First-principles data

Crystal & Functional & Remark & Upper-bound log10 k(p→∞) at 200 °C, with k in s⁻¹ & Upper-bound log10 k(p→∞) at 300 °C, with k in s⁻¹ & Upper-bound log10 k(p→∞) at 400 °C, with k in s⁻¹ \\
\hline
gas-phase reaction NbCl4(OEt) → NbCl4 + OEt & a collision-limit estimate on ωB97M(2)//PBE0-D3(BJ) & not checked against measurements & -17.1 & -10.6 & -6.1 \\
gas-phase reaction AuMe(NH3) → AuMe + NH3 & a collision-limit estimate on CCSD(T)//PBE0-D3(BJ) & not checked against measurements & 4.0 & 6.3 & 7.9 \\